Computed values

Calculations on MgZn3SSe3 in P3m1 with DFT-r2SCAN yield an E_f of -1.0 eV per atom. With BLYP, we obtain for ZnV2O6 in C2, No. 5 a V/N of 14 A^3/atom. Calculations on Sc2InTe in R3m, No. 160 with MACE-MPA-0 (machine-learned potential) (remark: without LO-TO splitting) yield a maximum zone-center phonon frequency (no LO-TO splitting) of 195 cm⁻¹. With DFT-r2SCAN, we obtain for Cs2PbBr3I in I4mm, No. 107 a V/N of 47 A^3/atom.